Simulation summary

Compound	Symmetry	System	Method	Remark	Result
Sr6SeTe5	C2/m	Cl substituting for Te (site 1 of 3), 1 in 15	DFT-r2SCAN	-	unit-cell parameter a 8.097 Å; length of lattice vector b 13.99 Å; cell length c 8.096 Å; average distance from the dopant site to its 6 nearest neighbors 3.355 Å; lattice volume change on a per-atom basis -1.507 %
Ba5 Nb3 O15 Ta1	P3m1, #156	-	MACE-MPA-0 (machine-learned potential)	-	incompressibility 109 GPa
Al1 Ga6 Sb7	R3, #146	neutral antimony vacancy (site 3 of 3), calculated in a cell of 28 atoms	DFT-r2SCAN	doubtful: the moment doesn't fit the electron count, so bands are partly filled on this k-mesh	net spin magnetisation per cell 0.500 Bohr magnetons; maximum local spin moment 0.050 Bohr magnetons
Co1 Rh4 V4	I4/mmm, #139	-	DFT-r2SCAN	-	unit-cell parameter a 8.033 Å; cell length c 3.653 Å
Ba1 Cu2 Rh1	R3m, #160	neutral rhodium-on-copper antisite defect (site 2 of 2), calculated in a cell of 32 atoms	HSE12	doubtful: the average over energy may be far from the value at the Fermi level itself, and can even change the other way	mean density of states in a window of roughly ±0.4 eV centred on EF 0.339 states/eV per atom
Hf3 Nb1 V8	Cm, #8	neutral hafnium vacancy (next to 3 Hf, 1 Nb and 12 V), calculated in a cell of 36 atoms	BEEF-vdW	-	mean density of states in a window of roughly ±0.4 eV centred on EF 1.509 states/eV per atom
Sc3Au2Cu	P4/mmm	(110) surface, 11.7 Å film	r2SCAN+rVV10+SOC	doubtful: it includes the strain energy of another functional's geometry	γ_surf 1.49 J m-2
Fe1 Mn3 Si4	R3, #146	neutral silicon vacancy (next to 1 Fe, 6 Mn and 6 Si), relative to the pure elements, supercell of 32 atoms	DFT-r2SCAN	-	E_f 1.90 eV
SrNiSi	P213	-	DFT-HSE06	-	mean density of states in a window of roughly ±0.4 eV centred on EF 0.210 states/eV per atom
C2 N2 Nb1 Ta3(11-20) surface	P-6m2, #187	7.4 Å thick	r2SCAN+SOC	-	mean density of states in a window of roughly ±0.2 eV centred on EF 0.556 states/eV per atom
Hf1 Ir1 Nb2 O8	Cmmm, #65	neutral hafnium-on-niobium antisite defect, calculated in a cell of 24 atoms	HISS	-	mean density of states in a window of roughly ±0.4 eV centred on EF 0.068 states/eV per atom
ordered WS0.25Te1.75	Pm, #6	neutral tungsten self-interstitial, relative to the pure elements, supercell of 24 atoms	MACE-MPA-0 (machine-learned potential)	doubtful: it includes the strain energy of another functional's geometry	E_f 3.73 eV